DFT results

β-quartz silica
functional: DFT (LDA)
energy relative to the C2221 structure: 0.97 meV/atom